When a Ga_As-Te_As pair in zinc-blende gallium(III) arsenide (charge 0, spin 1/2, about Cs symmetry, nucleus: As with 4 Ga at 2.43 to 2.49 Å, 3.96 Å from the atom with the most spin, mean of 2 alike) is calculated with PBEsol on HSE06 geometries (remark: the isotropic part lacks core polarization; in a test radical the isotropic part was over 25% off the all-electron value), the Fermi contact hyperfine constant of ⁷⁵As is 25.6 MHz and the axial hyperfine interaction parameter b for ⁷⁵As (where A∥ = a + 2b) is 10.3 MHz.

When As on Si's site next to Zr on Si's site in α-quartz SiO2 in P3221 (charge 0, spin 1/2, about C1 symmetry, nucleus: As with 4 O at 1.72 to 1.86 Å, part of the defect and with the most spin) is calculated with PBEsol on HSE06 geometries (remark: this charge is never the stable one; the isotropic part lacks core polarization; in a test radical the isotropic part was over 25% off the all-electron value), the Fermi contact hyperfine constant of ⁷⁵As is 3760 MHz and the axial hyperfine interaction parameter b for ⁷⁵As (where A∥ = a + 2b) is 85.7 MHz.